PBEsol gives Bi at the Σ17 (410)[001] symmetric tilt grain boundary in fcc Cu (one solute atom per 0.79 nm²) (remark: the same calculation in r2SCAN missed its lab check) a min E_seg vs. substitutional solute in bulk Cu (E_seg < 0: segregation favored) of -1.79 eV.